amorphous-SiO₂/mostly crystalline HfO₂ interface with an oxide layer of Be and Ge in a 75:25 ratio | r²SCAN with HSE06's opening (remark: a learned potential made the glass) | calculated slab band gap: 4.932 eV
amorphous-SiO₂/mostly crystalline HfO₂ interface with an oxide layer of Ac and Sn in a 50:50 ratio | r²SCAN with HSE06's opening (remark: a learned potential made the glass) | calculated slab band gap: 3.483 eV
amorphous-SiO₂/mostly crystalline HfO₂ interface with an oxide layer of Y and P in a 75:25 ratio | r²SCAN with HSE06's opening (remark: a learned potential made the glass) | calculated slab band gap: 5.026 eV
amorphous SiO2/largely crystalline HfO2 with an oxide layer of Ho, at 10.9×10¹⁴ cations/cm² | r²SCAN with HSE06's opening (remark: a learned potential made the glass; this method failed its lab check; 4f levels left out) | calculated slab band gap: 4.927 eV